At the PET-OMAD-S (machine-learned potential) level, Mg2Zn5S7 in R3m shows a G_Hill of 26.65 GPa, an aggregate Young's modulus Y (VRH) of 70.79 GPa, an elastic stiffness coefficient c11 of 108.7 GPa, an elastic stiffness coefficient c12 of 53.12 GPa, an elastic stiffness coefficient c13 of 41.22 GPa and an elastic stiffness coefficient c33 of 129.7 GPa.

According to MACE-MPA-0 (machine-learned potential), CrCo2Sn in Fm-3m has a volume per atom of 13.3 Å³ per atom.